PET-OMAD-S (machine-learned potential) run on Y3TlZnP4 in P-43m, at 3 GPa finished: volume = 27.1 Å³/atom